Simulation summary

* Cu2O grown in a hydrogen ambient (10^−1 bar, 1010 °C, anion share 0) with Li at a doping level of 10^18 cm⁻³ and given a post-growth anneal at 400 °C: our DFT code (r2SCAN) (remark: hydrogen from H2 or its compound with the anion, whichever gives it the lower chemical potential) acceptor ionization energy 0.145 eV, log10 of the compensating charge concentration in cm⁻³ 16.87
* cubic GaN crystal with 10^16 magnesium atoms per cubic centimeter, grown at 1000 °C and anion share 1 in a hydrogen ambient of 10^−1 bar and subsequently heat-treated at 650 °C: VASP (PBEsol with hybrid band edges) (remark: hydrogen from H2 or its compound with the anion, whichever gives it the lower chemical potential) acceptor ionization energy 0.127 eV